Calculated properties

Q: What does PBE+U give for Ag2CdFeF7 (Imma)?
A: The net magnetization is 0.00 μB per atom.

Task: estimate the DFT (LDA) result for karelianite (V2O3) (+1.5% (0001) biaxial strain, out-of-plane dimension fixed).
Answer: net magnetization 0.41 μB per atom

Task: estimate the DFT-PBE result for MgCr2O4 (Fd-3m) (remark: not the ground state).
Answer: net magnetization 0.86 μB per atom

Q: What does DFT (r2SCAN) give for SrNi2Nb2O9 (Aea2, No. 41)?
A: The net magnetization is 0.43 μB per atom.

Task: estimate the rev-vdW-DF2 result for HfZr2VS8 (P3m1, No. 156).
Answer: net magnetization 0.08 μB per atom

Task: estimate the DFT-PBEsol result for CdMnTe2 (Cm, No. 8) (ε_biax = -1.5% in the (001) plane).
Answer: net magnetization 0.00 μB per atom

Q: What does DFT-PBEsol give for Li2MgMnPd4 (R-3m, No. 166) (ε_biax = -3.6% in the (0001) plane)?
A: The net magnetization is 0.55 μB per atom.

Task: estimate the RPBE result for Co3SeSn2Te (R3m, No. 160).
Answer: net magnetization 0.10 μB per atom